With DFT-r2SCAN, we obtain for cubic Laves phase Ir2Np a heat of formation of -0.7 eV atom⁻¹. With DFT-r2SCAN, we obtain for delta-S3Y2 a heat of formation of -2.4 eV atom⁻¹. In experiments on S3Y2 (P21/m), the formation enthalpy is -1180 kJ/mol (298 K). Calculations on Fe3Ga4 (C2/m) with DFT-r2SCAN yield a heat of formation of -0.1 eV atom⁻¹. With r2SCAN+rVV10, we obtain for AuSbSr2 (Fm-3m) a heat of formation of -1.1 eV atom⁻¹. With DFT-r2SCAN, we obtain for CuGePSe (R3m) a heat of formation of -0.2 eV atom⁻¹. With DFT-r2SCAN, we obtain for Mn3Co20B6 (Fm-3m) a heat of formation of -0.1 eV atom⁻¹. Calculations on SrHg2Sn2 (C2/m) with r2SCAN+rVV10 yield a heat of formation of -0.4 eV atom⁻¹. With r2SCAN+U, we obtain for BaCu2O4 (I41/a) a heat of formation of -1.4 eV atom⁻¹. Calculations on CaZn2O3 (Cmc21) with DFT-r2SCAN yield a heat of formation of -2.1 eV atom⁻¹. With DFT-r2SCAN, we obtain for O4PtSe (C2/c) a heat of formation of -0.5 eV atom⁻¹. Calculations on reedmergnerite (BNaO8Si3) with DFT-r2SCAN yield a heat of formation of -2.9 eV atom⁻¹. Calculations on B4Cr (Pnnm) with DFT-r2SCAN yield a heat of formation of -0.3 eV atom⁻¹. With HSEsol, we obtain for P11Tl3 (Cm) a heat of formation of 0.0 eV atom⁻¹. With r2SCAN+rVV10, we obtain for HgGa4P4Se (R3m) a heat of formation of -0.4 eV atom⁻¹. With r2SCAN+rVV10, we obtain for NdSb2 (Cmce) a heat of formation of -1.0 eV atom⁻¹. Calculations on Ag3AsS4 (Pmn21) with HSE06+D3 yield a heat of formation of -0.1 eV atom⁻¹.